Calculated properties

G-phase Ni$_{16}$Ta$_6$Ge$_7$ was studied in r2SCAN, where its unscreened plasma energy of free electrons equals 1.81 eV, its lowest plasmon equals 19.71 eV, its plasmonic quality −ε1/ε2 at 633 nm equals 0.02, its sunlight absorbed by an opaque piece equals 43 %, its daylight through a 10 nm film equals 21 % and its mean interband ε2 from 800 to 2500 nm equals 43.